Computed values

r²SCAN+U gives the (110) surface plane of Na2VO(P2O7) (space group P21/c, monoclinic) (O-terminated, with O and O beneath) a γ_surf of 0.63 J/m2.

DFT (r2SCAN) predicts that the (10-10) surface plane of sederholmite (nickel(II) selenide) (Se-terminated, with 2 Ni beneath, from the bulk band edges) has an electron affinity (EA) of 5.35 eV.

DFT (r2SCAN) gives Sb hopping between interstitial positions in tetragonal STO (space group I4/mcm, tetragonal) (+3 charge state) (remark: At the highest saddle the closed shell isn't the lowest electronic state) a migration barrier for 3D percolation of 2.19 eV.

DFT (r2SCAN) predicts that the neutral point defect v(Sr) in Sr5Nb5O17 (space group Pnnm, orthorhombic) (Wyckoff position 4g (0.49, 0.09, 0), Sr-rich limit) has a formation energy without structural relaxation of 4.73 eV and a ΔM_tot of 0.0 Bohr magnetons.